[r²SCAN-D4//ωB97X-D3(BJ)] the gas-phase oxidative addition Ru(dmbd)(CO)2 + HBr → RuH(dmbd)Br(CO)2, dmbd: 2,3-dimethylbutadiene (remark: the same calculation in ωB97M-V missed its lab check on transition metals' reaction enthalpies; the path may end in a higher isomer of the product): reaction enthalpy at 298 K = -100.0 kJ/mol